{"compound": "Mo_Sc defect 0.2 Å beneath the Al/Sc-terminated (111) surface of Al₃Sc", "method": "BEEF-vdW on rescaled rev-vdW-DF2 geometries", "remark": "the same calculation in rev-vdW-DF2 missed its lab check on pure metals", "substitution energy (Mo taken from solid Mo, Sc returned to solid Sc) [eV]": 0.58, "segregation energy (from the like site 4.9 Å deep, negative if this site is favored) [eV]": -0.72}
{"compound": "monoclinic HfO₂", "space_group": "P2₁/c, No. 14", "system": "Se substitutional on O, charge +2, on the O site with 3 Hf at 2.04 to 2.14 Å, atom: Hf with 6 O at 2.03 to 2.22 Å and 1 Se at 2.63 Å, 2.3 Å from the defect", "method": "HSE06 ΔSCF on r2SCAN geometries", "remark": "such values missed their lab check, which had only other elements; the frozen core may make Hf's shifts 10 to 20% too large", "core-level Hf 4f binding-energy shift (relative to the perfect crystal) [eV]": 0.40}
{"compound": "ZnMe2 adsorbed on bare monoclinic ZrO2(-111)", "system": "undissociated, 0.75 molecules/nm²", "method": "RPBE-D3//r2SCAN+rVV10", "remark": "not checked against measurements", "adsorption energy (negative if bound) [eV]": -0.64}
{"compound": "Rh", "space_group": "Fm3̄m, No. 225", "system": "vacancy-assisted W migration, on the Rh sublattice, in a pair with one Rh vacancy", "method": "optB86b-vdW on r2SCAN geometries", "remark": "not checked against measurements", "migration barrier (in all three dimensions) [eV]": 2.20, "top of the highest hop in which the guest moves (above the lowest guest-vacancy pair) [eV]": 2.20, "solute-vacancy binding energy (positive if they attract) [eV]": -0.04}
{"compound": "an isolated pair of neutral H and Ag atoms", "system": "lowest electronic state found, the interaction energy over the bare nuclei's repulsion", "method": "scalar-relativistic r2SCAN", "remark": "not checked against measurements", "screening function (0.25 Å apart)": 0.228, "screening function (0.3 Å apart)": 0.186, "screening function (0.35 Å apart)": 0.151, "screening function (0.4 Å apart)": 0.122, "screening function (0.45 Å apart)": 0.0976, "screening function (0.5 Å apart)": 0.0780}
{"compound": "W in place of one Si atom 5.4 Å below the Si-terminated C49-TiSi2(021) surface", "system": "axes a < c < b", "method": "RPBE on rescaled rev-vdW-DF2 geometries", "remark": "the same calculation in rev-vdW-DF2 missed its lab check on pure metals; the real surface would probably be partly covered by its own adatoms", "substitution energy (W taken from solid W, Si returned to solid Si) [eV]": 1.84}
{"compound": "zincblende InP", "system": "P on the In site paired with a Si substitutional on In, charge +1, Cs symmetry, local vibrational mode: the 2nd highest of 10 found about its light atoms", "method": "r²SCAN", "remark": "the defect has a further local mode, which wasn't calculated; further local modes may be missing", "harmonic wavenumber [cm-1]": 417, "harmonic wavenumber (64-site cell, one k-point) [cm-1]": 418, "harmonic wavenumber (³⁰Si in place of ²⁸Si at the defect's Si) [cm-1]": 410}
{"compound": "gas-phase DEA channel C₂HF + e⁻ → CF⁻ + CH", "system": "parent molecule: fluoroacetylene", "method": "ωB97M-V//ωB97X-D3(BJ)", "remark": "not checked against measurements", "thermochemical threshold energy at 0 K [eV]": 7.00}
{"compound": "Pca2₁ ZrO₂ with 6.25% Mg on cation sites, compensated by vacancies on 3.12% of O sites", "system": "(001) film, in-plane biaxial strain 0%, a single quasi-random Zr₃₀Mg₂O₆₂ configuration", "method": "GGA-PBEsol", "remark": "not checked against measurements", "lattice constant a [Å]": 5.228, "lattice constant b [Å]": 5.056, "lattice constant c [Å]": 5.084}
{"compound": "diamond cubic Si", "space_group": "Fd3̄m, No. 227", "system": "monovacancy paired with a monovacancy, charge +1, spin 1/2, about C2h symmetry, nucleus: Si with 3 Si at 2.33 to 2.34 Å, with the most spin, mean of 2 alike", "method": "r2SCAN on HSE06 geometries", "remark": "the ground state is unsure; not the lowest state that a search found; the isotropic part lacks core polarization", "isotropic ²⁹Si hyperfine coupling a [MHz]": -220, "axial ²⁹Si hyperfine coupling b (A∥ = a + 2b) [MHz]": -37.6}
{"compound": "oxidative addition reaction NiCl₂ + H₂ → NiH₂Cl₂ in the gas phase", "method": "r2SCAN-D4//ωB97X-D3(BJ)", "remark": "the same calculation in ωB97M-V missed its lab check on transition metals' reaction enthalpies; a species has a lower, rearranged form; a species is a high-lying quintet, not what would really form", "reaction enthalpy at 298 K [kJ/mol]": 318.6}
{"compound": "hydrogen-passivated Si₀.₅Ge₀.₅(100)-2×1 surface with a single H bonded to every dimer atom", "system": "etch step (*Si)Si(OH)3 + H2O(g) → *SiH + Si(OH)4(g) (H2O breaking the last Si-Si back bond; once the site has reacted with 2 H2O), Si site with initial bond lengths Si–O 1.63, 1.64, 1.65 Å and Si–Si 2.36 Å, 2.36 Å bond cleaved, 1.22 nm² cell", "method": "rev-vdW-DF2//r2SCAN+rVV10", "remark": "not checked against measurements; one random arrangement of the alloy", "adsorption energy before reaction (negative if bound) [eV]": -0.44}
{"compound": "amorphous SiO₂ with 4.1 OH/nm²", "system": "reaction O-H* + O-Si(OEt)3* → (O)2Si(OEt)2* + EtOH (later ligand exchange; following O-H* + Si(OEt)4 → O-Si(OEt)3* + EtOH; the grafted Si is bonded to one O of the surface), in-plane supercell area 1.45 nm²", "method": "transition-state theory on r2SCAN+rVV10", "remark": "this method missed its lab check on barriers; one patch of a glass that a learned potential made", "log10 of the rate constant of crossing the barrier in s⁻¹ (100 °C)": -2.4, "log10 of the rate constant of crossing the barrier in s⁻¹ (200 °C)": 0.6, "log10 of the rate constant of crossing the barrier in s⁻¹ (300 °C)": 2.5, "log10 of the rate constant of crossing the barrier in s⁻¹ (400 °C)": 3.8}
{"compound": "clean W(110)", "system": "reaction IMe → C5H7N2* + H* (by C-H scission; IMe = 1,3-dimethylimidazol-2-ylidene), 1.13 nm² supercell, gas pressure 10 Pa", "method": "transition-state theory on rev-vdW-DF2//r2SCAN+rVV10", "remark": "this method missed its lab check on sticking probabilities", "Arrhenius activation energy of the reaction from the adsorbed state (250 °C) [eV]": 0.86, "log10 of the rate constant of the reaction from the adsorbed state in s⁻¹ (250 °C)": 4.3, "log10 of the reverse rate constant in s⁻¹ (250 °C)": 0.9, "log10 of the reaction probability per collision (250 °C)": 0.0}
{"compound": "InGaZnO₄ (space group R3m) doped with 1.4×10²¹ cm⁻³ W on 11.1% of the Ga sites", "system": "periodically doped crystal, Ga and Zn segregated by layer, neutral dopants in a Cs configuration, cell held at the pristine r2SCAN size and shape, no spin-orbit interaction", "method": "r²SCAN", "remark": "the same calculation in HSE06 missed its lab check; another form is close in energy, and other methods may prefer it", "rise of the absorption edge (undoped host with as many electrons in rigid bands) [eV]": 1.350, "optical effective mass (undoped host with as many electrons in rigid bands) [m_e]": 0.467, "unscreened plasma energy (undoped host with as many electrons in rigid bands) [eV]": 2.01}
{"compound": "GeAsSe", "space_group": "Pnna, No. 52", "system": "H substitutional on Se, μi = μi(pure element) for every species", "method": "rev-vdW-DF2 with HSE06 band edges", "remark": "not checked against measurements", "formation energy with Fermi level in mid gap [eV]": 1.88, "most stable charge with Fermi level in mid gap [e]": 1}
{"compound": "amorphous TiO2 with 4.1 OH per nm²", "system": "bis(ethylcyclopentadienyl)ruthenium adsorbed on a full inhibitor layer of trimethoxy(propyl)silane (bound by Si(nPr)(OMe)3 + H* → SiC5H13O2* + CH4O; 2.0 per nm²), less one molecule per cell,, 1.46 nm² cell, gas at 10 Pa", "method": "transition-state theory on optB88-vdW//r2SCAN+rVV10", "remark": "not checked against measurements; one patch of a glass that a learned potential made; with estimated vibrations", "log10 of the equilibrium fractional coverage by the intact molecule, ignoring reactions (250 °C)": -3.7}
{"compound": "the reaction Ni(acac)2* → Ni(acac)* + acac* on Al/Ni-terminated NiAl(110)", "system": "acac: acetylacetonate", "method": "harmonic transition-state theory on rev-vdW-DF2", "remark": "this method missed its lab check on barriers; no saddle was found on the path", "log10 of the forward rate constant in s⁻¹ (200 °C)": 10.7, "log10 of the forward rate constant in s⁻¹ (300 °C)": 11.3, "log10 of the forward rate constant in s⁻¹ (400 °C)": 11.7, "log10 of the backward rate constant in s⁻¹ (300 °C, per site at unit coverages)": 5.0, "log10 of the reaction probability per collision from the gas (300 °C)": 0.0}
{"compound": "bare, unpassivated (0001) surface of the α polymorph of Al₂O₃", "system": "surface Al atom (bonded to 3 O, and to F of the adsorbate; 0.4 Å above the adsorbate-free surface's top heavy atom) beside intact adsorbed SiF4, adsorbed at a surface density of 0.73 × 10¹⁴ per cm²", "method": "PBEsol ΔSCF on r2SCAN+rVV10 geometries", "remark": "its lab check passed, but had no case like this; partly dissociated, with a bond stretched by over 18%; a bond of the surface opens", "core-level Al 2p3/2 binding-energy shift (relative to the substrate's own line) [eV]": 0.85}
{"compound": "a-In–Ga–Zn–O with cation ratio In:Ga:Zn = 4:1:1", "system": "O atom (bonded to 2 In and 2 Ga; 3.10 Å from the defect) at interstitial H (charge -1; as a hydroxyl; nearest metals In at 2.4 Å, In at 2.5 Å, In at 2.8 Å, In at 2.9 Å and In at 2.9 Å)", "method": "r²SCAN", "remark": "such values missed their lab check; a learned potential made the glass; it may ionize in a larger cell; metals trap two of the electrons, and in HSE06 such forms are almost never as stable as charge +1; includes a lasting rearrangement of the glass", "quadrupole coupling C_Q of ¹⁷O [MHz]": -1.70, "field-gradient asymmetry η": 0.67}
{"compound": "hexagonal GaN", "system": "Sr substitutional on Ga, charge state -1", "method": "HSE", "remark": "from a small supercell, whose images affect the defect strongly", "distance from Sr to N (the 3 nearest N) [Å]": 2.29, "stretching force constant between Sr and N (the 3 nearest N) [eV/Å²]": 9.1, "distance from Sr to N (the 4th nearest N) [Å]": 2.33, "stretching force constant between Sr and N (the 4th nearest N) [eV/Å²]": 7.8}
{"compound": "antipolar orthorhombic (Pbca) ZrO2 with Ge on 6.25% of the cation sites and uncompensated vacancies on 1.56% of the O sites", "system": "stress-free, one quasi-random Zr30Ge2O63 cell", "method": "GGA-PBEsol", "remark": "not checked against measurements", "computed band gap (counting any defect levels) [eV]": 2.62}
{"compound": "amorphous ternary oxide containing indium and gallium in a mole ratio of 2 to 1", "system": "In atom (neighbours O at 2.07, 2.08, 2.19, 2.20 and 2.24 Å; nearest metal Ga at 3.28 Å; 2.59 Å from the defect) at an O vacancy (charge +2; the missing O was bonded to 2 In and 1 Ga; nearest metals Ga at 1.8 Å, In at 2.5 Å, In at 2.6 Å, In at 2.9 Å and In at 3.4 Å)", "method": "HSE06 on r2SCAN geometries", "remark": "such values missed their lab check, which had only other elements; a learned potential made the glass; includes a lasting rearrangement of the glass", "quadrupole coupling C_Q of ¹¹⁵In [MHz]": 225, "field-gradient asymmetry η": 0.81}
{"compound": "wurtzite AlN", "system": "Li substitutional on Al", "method": "HSE", "lowest stable charge [e]": -2}